{"formula": "C₁₄H₁₆N₂OPd", "sg": "P1̄, No. 2", "xc": "HSE06 hybrid DFT", "calculated band gap Eg [eV]": 2.9}
{"formula": "Ba₄AuO", "sg": "I4₁/a, No. 88", "xc": "r2SCAN meta-GGA", "calculated band gap Eg [eV]": 0.0}
{"formula": "NaSr₂NpTe₄", "sg": "P2/m, No. 10", "xc": "HSE06 hybrid DFT", "calculated band gap Eg [eV]": 1.6}
{"formula": "CrFe₁₂Ge₃", "sg": "Pm3̄m, No. 221", "xc": "r2SCAN meta-GGA", "calculated band gap Eg [eV]": 0.0}
{"formula": "Tl₂LaPrS₄", "sg": "P2/m, No. 10", "xc": "HSE06 hybrid DFT", "remark": "4f levels left out", "calculated band gap Eg [eV]": 2.3}
{"formula": "GdCuOSe", "sg": "P4/nmm", "xc": "HSE06 hybrid DFT", "calculated band gap Eg [eV]": 2.5}
{"formula": "Sb₈S₉", "sg": "R3̄m, No. 166", "xc": "HSE06 hybrid DFT", "calculated band gap Eg [eV]": 0.0}
{"formula": "La₂Co₂Ga", "sg": "Immm, No. 71", "xc": "r2SCAN meta-GGA", "calculated band gap Eg [eV]": 0.0}
{"formula": "ZrRhCu", "sg": "Cmcm, No. 63", "xc": "r2SCAN meta-GGA", "calculated band gap Eg [eV]": 0.0}
{"formula": "Sc₆PdGe₂", "sg": "P6̄2m, No. 189", "xc": "r2SCAN meta-GGA", "calculated band gap Eg [eV]": 0.0}
{"formula": "CaNpO2Br", "sg": "P21/m", "xc": "HSE06 hybrid DFT", "calculated band gap Eg [eV]": 1.7}
{"formula": "Bi2MnTiO6", "sg": "R3", "xc": "r2SCAN+U", "calculated band gap Eg [eV]": 2.4}